Simulation summary

La2CoScO6 (Fm-3m) | r2SCAN+U | bulk over shear modulus: 1.82 | longitudinal sound speed: 7.14 km/s | transverse sound speed: 4.02 km/s | mean sound speed: 4.47 km/s | Debye temperature: 584 K | minimum lattice thermal conductivity: 1.6 W/(m K)
K(HF)(H2PO4) (P2_1/c, No. 14) | DFT (r2SCAN) | bulk over shear modulus: 1.46 | longitudinal sound speed: 4.04 km/s | transverse sound speed: 2.42 km/s | mean sound speed: 2.68 km/s | Debye temperature: 355 K | minimum lattice thermal conductivity: 0.98 W/(m K)